DFT results

## a-In-Zn-O (cation ratio In:Zn = 1:3), Zn atom (neighbours O at 2.00, 2.02, 2.12 and 2.39 Å; H at 1.62 Å; nearest metal Zn at 2.81 Å; 1.62 Å from the defect) at an O vacancy holding two H (charge 0; as two H on metals; the missing O was bonded to 1 In and 3 Zn; nearest metals Zn at 2.1 Å, Zn at 2.1 Å, Zn at 2.3 Å, In at 2.3 Å and Zn at 3.2 Å)
DFT-r2SCAN results
remark: such values missed their lab check; a learned potential made the glass
quadrupole coupling C_Q of ⁶⁷Zn: -16.6 MHz
field-gradient asymmetry η: 0.53

## a-Ga-Zn-O (cation ratio Ga:Zn = 1:1), Zn atom (neighbours O at 1.81, 1.90 and 1.90 Å; nearest metal Zn at 2.92 Å; 2.35 Å from the defect) at an O vacancy (charge +2; the missing O was bonded to 1 Ga and 3 Zn; nearest metals Zn at 2.0 Å, Zn at 2.3 Å, Zn at 2.5 Å, Ga at 3.2 Å and Ga at 3.2 Å)
LAK on r2SCAN geometries results
remark: such values missed their lab check; a learned potential made the glass; includes a lasting rearrangement of the glass
quadrupole coupling C_Q of ⁶⁷Zn: 56.2 MHz
field-gradient asymmetry η: 0.45

## melt-quenched amorphous InGaZnO4 (quench rate 3 K/ps), Zn atom (neighbours O at 1.93, 1.94 and 1.97 Å; H at 1.69 Å; nearest metal Zn at 2.79 Å; 1.69 Å from the defect) at an O vacancy holding one H (charge +1; as H on metal; the missing O was bonded to 1 In, 1 Ga and 1 Zn; nearest metals In at 1.7 Å, Ga at 2.1 Å, Zn at 2.2 Å, Zn at 2.8 Å and Ga at 3.0 Å)
LAK on r2SCAN geometries results
remark: such values missed their lab check; a learned potential made the glass; the sign means little, as η is near 1
quadrupole coupling C_Q of ⁶⁷Zn: -9.7 MHz
field-gradient asymmetry η: 0.89

## amorphous indium gallium zinc oxide with an atomic ratio of In:Ga:Zn = 2:1:2, Zn atom (bonded to 5 O at 2.01 to 2.27 Å), sample 1, generated by quenching, no defect introduced
HSE06 on r2SCAN geometries results
remark: such values missed their lab check; a learned potential made the glass
quadrupole coupling C_Q of ⁶⁷Zn: -14.4 MHz

## a-Ga-Zn-O (cation ratio Ga:Zn = 5:1), Zn atom (bonded to 4 O; 3.50 Å from the defect) at interstitial H (charge +1; as a hydroxyl; nearest metals Ga at 2.5 Å, Zn at 2.6 Å, Ga at 2.8 Å, Ga at 3.4 Å and Zn at 3.5 Å)
LAK on r2SCAN geometries results
remark: such values missed their lab check; a learned potential made the glass; includes a lasting rearrangement of the glass
quadrupole coupling C_Q of ⁶⁷Zn: 22.9 MHz

## amorphous In-Ga-Zn oxide (In:Ga:Zn = 3:1:2), Zn atom (bonded to 4 O; 3.66 Å from the defect) at an O vacancy (charge 0; the missing O was bonded to 3 In and 1 Zn; nearest metals Zn at 1.6 Å, In at 1.9 Å, In at 2.5 Å, In at 2.9 Å and In at 3.1 Å)
DFT-r2SCAN results
remark: such values missed their lab check; a learned potential made the glass; it may ionize in a larger cell
quadrupole coupling C_Q of ⁶⁷Zn: 31.0 MHz
field-gradient asymmetry η: 0.77

## amorphous In-Ga-Zn oxide (In:Ga:Zn = 1:3:6), Zn atom (bonded to 3 O; to 4 O without the defect; 2.29 Å from the defect) at an O vacancy holding two H (charge +2; as one H on metal and a hydroxyl; the missing O was bonded to 1 Ga and 3 Zn; nearest metals Ga at 1.8 Å, Zn at 2.1 Å, Zn at 2.3 Å, Zn at 2.8 Å and Zn at 3.3 Å)
LAK on r2SCAN geometries results
remark: such values missed their lab check; a learned potential made the glass; the structure isn't a minimum in HSE06
quadrupole coupling C_Q of ⁶⁷Zn: 54.3 MHz

## amorphous indium gallium zinc oxide with an atomic ratio of In:Ga:Zn = 1:1:4, Zn atom (bonded to 4 O at 1.89 to 2.05 Å), sample 2, generated by quenching, no defect introduced
LAK on r2SCAN geometries results
remark: such values missed their lab check; a learned potential made the glass
quadrupole coupling C_Q of ⁶⁷Zn: -22.3 MHz

## amorphous In-Ga-Zn oxide (In:Ga:Zn = 5:1:6), Zn atom (bonded to 4 O; 3.57 Å from the defect) at an O vacancy holding one H (charge +1; as H on metal; the missing O was bonded to 1 In, 1 Ga and 2 Zn; nearest metals Ga at 1.8 Å, Zn at 2.0 Å, In at 2.1 Å, Zn at 2.7 Å and Zn at 3.0 Å)
DFT-r2SCAN results
remark: such values missed their lab check; a learned potential made the glass
quadrupole coupling C_Q of ⁶⁷Zn: 8.4 MHz
field-gradient asymmetry η: 0.58

## a-In-Zn-O (cation ratio In:Zn = 1:2), Zn atom (bonded to 4 O; 3.52 Å from the defect) at interstitial H (charge -1; as a hydroxyl; nearest metals Zn at 2.4 Å, Zn at 2.5 Å, In at 2.6 Å, In at 2.6 Å and In at 2.8 Å)
DFT-r2SCAN results
remark: such values missed their lab check; a learned potential made the glass; it may ionize in a larger cell; metals trap two of the electrons, and in HSE06 such forms are almost never as stable as charge +1; includes a lasting rearrangement of the glass
quadrupole coupling C_Q of ⁶⁷Zn: 13.8 MHz
field-gradient asymmetry η: 0.70

## a-Ga-Zn-O (cation ratio Ga:Zn = 1:5), Zn atom (bonded to 3 O; 2.77 Å from the defect) at interstitial H (charge +1; as a hydroxyl; nearest metals Zn at 2.4 Å, Zn at 2.4 Å, Zn at 2.6 Å, Zn at 2.8 Å and Zn at 2.8 Å)
HSE06 on r2SCAN geometries results
remark: such values missed their lab check; a learned potential made the glass; includes a lasting rearrangement of the glass
quadrupole coupling C_Q of ⁶⁷Zn: 56.0 MHz

## amorphous In-Ga-Zn oxide (In:Ga:Zn = 1:1:2), Zn atom (bonded to 4 O; 3.69 Å from the defect) at interstitial H (charge -1; as a hydroxyl; nearest metals Zn at 2.3 Å, Zn at 2.4 Å, In at 2.5 Å, Zn at 2.8 Å and Zn at 3.1 Å)
LAK on r2SCAN geometries results
remark: such values missed their lab check; a learned potential made the glass; metals trap two of the electrons, and in HSE06 such forms are almost never as stable as charge +1
quadrupole coupling C_Q of ⁶⁷Zn: 13.8 MHz

## amorphous In-Ga-Zn oxide (In:Ga:Zn = 4:2:3), Zn atom (bonded to 5 O; 3.49 Å from the defect) at interstitial H (charge -1; as H on metal; nearest metals In at 1.9 Å, In at 1.9 Å, Zn at 3.5 Å, Zn at 3.5 Å and In at 3.6 Å)
HSE06 on r2SCAN geometries results
remark: such values missed their lab check; a learned potential made the glass; usually not the lowest form at this charge; includes a lasting rearrangement of the glass
quadrupole coupling C_Q of ⁶⁷Zn: 16.5 MHz

## amorphous indium gallium zinc oxide with an atomic ratio of In:Ga:Zn = 1:2:1, Zn atom (bonded to 5 O at 1.97 to 2.33 Å), sample 3, generated by quenching, no defect introduced
LAK on r2SCAN geometries results
remark: such values missed their lab check; a learned potential made the glass
quadrupole coupling C_Q of ⁶⁷Zn: 23.7 MHz